Formula & Symmetry & System & Method & (+/0) donor level above the valence band [eV] & Donor ionization energy (+/0) [eV] & Acceptor ionization energy (0/-) [eV] & (0/-) acceptor level below the conduction band [eV] \\
\hline
orthorhombic WSr₃N₄ & Pmn2₁, no. 31 & N interstitial & DD-RSH-CAM & 1.37 & 2.45 & 2.60 & 1.21 \\